Calculated properties

Within HSE06-D3(BJ)//r²SCAN+rVV10, the reaction Cl* + aniline → NHPh* + HCl on α-cristobalite SiO2(101) with 4.9 Cl per nm² (1.63 nm² cell) (remark: not checked against measurements) is found to have a reaction energy (from the separated reactants to the adsorbed products) of -0.26 eV, a reaction energy (from the separated reactants to the separated products) of 0.05 eV and a desorption energy of the gaseous product of 0.31 eV.
A surface Zn atom (bonded to 4 O; 1.9 Å below the adsorbate-free surface's top heavy atom) beside reacted SiCl4 (split into Cl3Si (on O) and Cl (on Ga)) on amorphous InGaZnO₄ with 6.9 OH groups/nm² (surface concentration Γ = 0.86 nm⁻²) was studied in PBEsol ΔSCF on r²SCAN+rVV10 geometries (remark: its lab check passed, but had no case like this; one small patch, and a learned potential made the glass; the surface is metastable, as it has a lower form; its calibration, in a metal, may not carry over; other products may be lower), where its core-level Zn 2p3/2 binding energy (from the vacuum level of the adsorbate-free surface, calibrated to one measured line) equals 1026.01 eV.
Within harmonic transition-state theory on RPBE//rev-vdW-DF2, the reaction Ir(Cp)* + O* → Ir(cyclo[CCHCHCHCH])* + OH* on Ir(211) is found to have a log10 of the forward rate constant in s⁻¹ (200 °C, per site at unit coverages) of 0.7, a log10 of the forward rate constant in s⁻¹ (300 °C, per site at unit coverages) of 2.9, a log10 of the forward rate constant in s⁻¹ (400 °C, per site at unit coverages) of 4.4 and a log10 of the backward rate constant in s⁻¹ (300 °C, per site at unit coverages) of 5.5.
CHC* on Mo(110) (cell cross-section 1.12 nm^2) was studied in RPBE//rev-vdW-DF2, where its mean formation energy per adsorbate (6.2 per nm², against CH4(g) and H2(g)) equals 2.11 eV and its mean formation energy per adsorbate (7.1 per nm², against CH4(g) and H2(g)) equals 2.23 eV.